Simulation summary

r²SCAN+rVV10 gives indium selenide (InSe) [P-3m1, no. 164] a net magnetization of 0.00 μB/atom.
r2SCAN gives barium tungsten oxide (Ba3WO6) [P21/c, no. 14] a bulk elastic modulus of 104 GPa.
r2SCAN gives PbCdTeO6 [P-31c, no. 163] a signed distance to the hull of all other phases (positive above) of 20 meV/atom.
r²SCAN+rVV10 gives TlSbO2 [Cc, no. 9] a modulus of elasticity in shear of 9 GPa and an E of 25 GPa.